Task: estimate the rVV10 result for AlPSiS (space group P3m1).
Answer: elastic stiffness coefficient c13 13.03 GPa, elastic stiffness coefficient c33 34.23 GPa, elastic stiffness coefficient c44 7.60 GPa and VRH Poisson's ratio 0.259

Q: What does rVV10 give for CoTeS (space group P3m1)?
A: The elastic stiffness coefficient c13 is 39.44 GPa, the elastic stiffness coefficient c33 is 47.35 GPa, the elastic stiffness coefficient c44 is 13.09 GPa and the VRH Poisson's ratio is 0.334.

Q: What does PBEsol give for MnFe2Pd4Ni5 (space group P4/mmm)?
A: The elastic stiffness coefficient c13 is 172.1 GPa, the elastic stiffness coefficient c33 is 272.7 GPa, the elastic stiffness coefficient c44 is 129.3 GPa, the largest on-site spin moment is 3.292 μB and the VRH Poisson's ratio is 0.306.

Q: What does PBEsol give for ZrCo2Ni4 (space group I4/mmm)?
A: The elastic stiffness coefficient c13 is 133.6 GPa, the elastic stiffness coefficient c33 is 382.1 GPa, the elastic stiffness coefficient c44 is 74.23 GPa, the largest on-site spin moment is 1.474 μB, the VRH Poisson's ratio is 0.332 and the speed of sound (longitudinal, polycrystalline) is 5.920 km s⁻¹.